Computed values

| Crystal | Space group | System | Functional | Result |
|---|---|---|---|---|
| cubic nickel monoaluminide | No. 221 | random distribution of Ti on the Al sublattice, concentration 6% on the aluminum sublattice, 2.8 per 100 sites overall | GGA-PBEsol | minimum interatomic distance r$_{min}$ for Ti-Ti pairs 2.95 Å; minimum Ti–Al nearest-neighbor distance 2.84 Å; minimum Ti–Ni nearest-neighbor distance 2.46 Å; minimum interatomic distance r$_{min}$ for Al-Al pairs 2.82 Å; minimum Al–Ni nearest-neighbor distance 2.46 Å; minimum interatomic distance r$_{min}$ for Ni-Ni pairs 2.82 Å |
| hexagonal tungsten monocarbide | No. 187 | random distribution of Ti on the W sublattice, concentration 24% on the tungsten sublattice, 11.8 per 100 sites overall | GGA-PBEsol | minimum interatomic distance r$_{min}$ for Ti-Ti pairs 2.75 Å; minimum Ti–W nearest-neighbor distance 2.77 Å; minimum Ti–C nearest-neighbor distance 2.14 Å; minimum interatomic distance r$_{min}$ for W-W pairs 2.80 Å; minimum W–C nearest-neighbor distance 2.13 Å; minimum interatomic distance r$_{min}$ for C-C pairs 2.69 Å |